trigonal MgCdSSe (P3m1, no. 156), P = 6 GPa
functional: PBEsol
electron effective mass m*: 0.17 m₀

YIn2GaN4 (P-42m)
functional: TM
electron effective mass m*: 0.14 m₀

monoclinic SnPb₂ZnSeTe₃ (Pm, no. 6)
functional: rev-vdW-DF2
remark: doubtful
electron effective mass m*: 0.20 m₀

rhombohedral Rb₂AuBr (R3̄m, no. 166)
functional: LDA
electron effective mass m*: 0.34 m₀

LuGaTe3 (Cmc21)
functional: rVV10
remark: doubtful: the gap is so narrow that the bands may be inverted
electron effective mass m*: 0.35 m₀

CaAgCl3 (P-31m)
functional: PBEsol
electron effective mass m*: 0.55 m₀

CaSnO2S (P4mm)
functional: LDA
electron effective mass m*: 0.15 m₀

monoclinic Na₂Li₂ZrO₄ (C2/m, no. 12)
functional: PBEsol
electron effective mass m*: 0.60 m₀

monoclinic Cu₂InAlO₄ (P2/m, no. 10)
functional: mBJ
electron effective mass m*: 0.64 m₀

rhombohedral Sr₃CaN₂F₂ (R3̄m, no. 166)
functional: HSE06
electron effective mass m*: 0.38 m₀

rhombohedral YAuSe₂ (R3̄m, no. 166)
functional: PBEsol
electron effective mass m*: 0.30 m₀

monoclinic RbTaSI₂Cl₂ (C2, no. 5)
functional: r²SCAN
electron effective mass m*: 2.18 m₀

Li4Ba2Ca2Sb3As (Cm)
functional: PBEsol
remark: doubtful: it relaxed to a cell whose proportions differ from the given one's by over 8%
electron effective mass m*: 0.39 m₀

cubic LiAg₃TiSe₄ (P4̄3m, no. 215)
functional: TM
electron effective mass m*: 1.66 m₀

orthorhombic Sr₄SiGeO₈ (F222, no. 22)
functional: AK13
electron effective mass m*: 0.75 m₀

cubic NaLi₃ZrSe₄ (P4̄3m, no. 215)
functional: HLE16
remark: doubtful
electron effective mass m*: 2.34 m₀

MgCd4Hg3S8 (P3m1)
functional: PBEsol
electron effective mass m*: 0.07 m₀

RbAlSi (P-6m2)
functional: r²SCAN
electron effective mass m*: 0.30 m₀

Pb2HfOS3 (Immm)
functional: PBEsol
electron effective mass m*: 0.21 m₀

cubic TiRhP (F4̄3m, no. 216)
functional: HLE17
electron effective mass m*: 0.62 m₀

monoclinic K₂Li₂Cd₂Se₃S (C2, no. 5)
functional: r²SCAN
electron effective mass m*: 0.23 m₀

rhombohedral NaSc₂NbO₆ (R3, no. 146)
functional: r²SCAN
remark: doubtful: two programs disagree under PBEsol
electron effective mass m*: 2.63 m₀

rhombohedral BaCdO₂ (R3̄m, no. 166)
functional: mBJ
electron effective mass m*: 0.38 m₀

tetragonal CdGa₂SiAs₄ (I4̄2m, no. 121)
functional: LAK
electron effective mass m*: 0.09 m₀